## BaSnF6 (space group R-3m), uniaxially strained by +1% along [11-20]
r2SCAN+SOC results
V/N: 15.2 Å^3/atom

## CdHgZn2S4 (space group P3m1)
Stillinger-Weber (force field) results
V/N: 22.2 Å^3/atom

## AgRu7 (space group P4/mmm)
r2SCAN+SOC results
V/N: 14.0 Å^3/atom

## CdIn2Se4 (space group I-42m)
r2SCAN+SOC results
V/N: 29.1 Å^3/atom

## NbRuN2 (space group Pmc21)
DFT-r2SCAN results
V/N: 12.0 Å^3/atom

## Zr3IrCuNiAl3 (space group P-6)
WC results
V/N: 16.3 Å^3/atom

## MgZn2O3 (space group I4/mmm), +0.8% biaxial strain parallel to (001)
PET-MAD-S 1.6 (machine-learned potential) results
V/N: 9.7 Å^3/atom

## Ti2Nb (space group I4/mmm)
PET-MAD-S 1.6 (machine-learned potential) results
V/N: 17.5 Å^3/atom